Computed values

We ran PBEsol on HSE06 geometries on the strontium-carbon pair (SrHf–CO) in hafnium zirconate (HfZrO₄) (space group Pc, No. 7) (polar orthorhombic phase, Hf and Zr in alternate (001) planes, charge -1, spin 1/2, on the O site with 2 Hf and 1 Zr at a mean 2.11 Å, about C1 symmetry, nucleus: Zr with 7 O at 2.05 to 2.30 Å, 3.55 Å from the atom with the most spin) and found that its e²qQ/h (⁹¹Zr) is -28.9 MHz and its Voronoi spin population of the atom is 0.010 electrons.